According to r2SCAN meta-GGA, the S_Cu substitutional defect at the Σ5(210)[001] STGB in fcc Cu (0 K tensile test normal to the grain boundary with no lateral cell relaxation, one S atom for every 0.14 nm² of boundary, 30-site bicrystal model measuring 3.6 Å in its narrowest direction with a boundary every 12 Å, original gauge length for strain taken as the clean bicrystal's length) has a distance between the Cu-S neighbours that the load stretches most (at 0% strain) of 2.47 Å and a maximum void radius under 0% tensile strain, atomic radii not subtracted of 2.0 Å.